compound & system & functional & remark & Ga 1s BE shift (initial state only) vs. mean Ga BE of the defect-free film [eV] & defect-induced initial-state shift in the Ga 1s binding energy of the same atom [eV] \\
\hline
gallium zinc oxide (amorphous, 5 Ga per 1 Zn) & Ga atom (bonded to 5 O; 3.42 Å from the defect) at an O vacancy (charge +2; the missing O was bonded to 3 Ga; nearest metals Ga at 1.5 Å, Ga at 2.0 Å, Ga at 2.8 Å, Ga at 3.0 Å and Ga at 3.4 Å) & DFT (r2SCAN) & not checked against measurements; a learned potential made the glass; without the cell's charged background, about 0.2 eV higher per unit of positive charge; with the core hole its sign may differ & 0.17 & 0.14 \\